Calculated properties

| Formula | Functional | Work of separation [J/m^2] | Smallest cross-interface atomic separation [angstrom] | CPD [eV] |
|---|---|---|---|---|
| hexagonal Zr(0001) on cubic VN(100) | r2SCAN+rVV10 | 3.67 | 2.15 | 0.58 |